DFT results

Compound  Space group  System  Functional  Remark  Distance from the Co atom to its nearest neighbour, Se (charge +2) [Å]
rhombohedral Bi$_{2}$Se$_{3}$  R-3m, No. 166  $\mathrm{Co_{i}}$ defect  HSE06  this charge state isn't settled  2.36